Y4ZrN5 (C2/m) by DFT-r2SCAN -> mean atomic volume 14.0 A^3/atom
magnesium niobium oxide (Mg<sub>2</sub>Nb<sub>2</sub>O<sub>7</sub>) (No. 12) by DFT-r2SCAN -> mean atomic volume 13.5 A^3/atom
sodium copper oxide (NaCuO) (No. 139) by DD-r²SCANH with spin-orbit coupling -> calculated bandgap 3.33 eV
cesium chromium oxide (Cs<sub>6</sub>Cr<sub>2</sub>O<sub>7</sub>) (No. 14) by r²SCAN, under hydrostatic pressure -> bulk modulus from hydrostatic compression 33 GPa
Co-Pt compound Co<sub>4</sub>Pt (No. 87) by DFT-r2SCAN -> elastic shear modulus 85 GPa, Young's modulus E 223 GPa
Au₂InPr (Fm3̄m, cubic) by DFT-PBEsol -> formation energy per atom -0.68 eV atom⁻¹
tantalum selenide (Ta<sub>2</sub>Se) (No. 129) by vdW-DF-cx -> ρ<sub>calc</sub> 13.20 g/cm3, decomposition energy ΔE<sub>d</sub> (compound minus competing phases) -12 meV per atom, electronic density of states at the Fermi level N(E<sub>F</sub>) 0.63 per eV per atom
Bi<sub>31</sub>RuO<sub>32</sub>Se<sub>16</sub> (No. 99) by DFT-r2SCAN -> maximum local moment m<sub>max</sub> 3.09 μ_B, spontaneous magnetization 0.00 T, E(lowest non-FM order) − E(FM) -6 meV per magnetic atom